Calculated properties

crystal & space group & case & functional & median phonon mean free path for heat conduction [nm] & thermal-conductivity-weighted median phonon group velocity [km/s] & τ_median of heat-conducting phonons [ps] \\
\hline
FeP3O11 & C2/c & calculated at 300 K & r²SCAN+U & 16 & 2.6 & 7.9 \\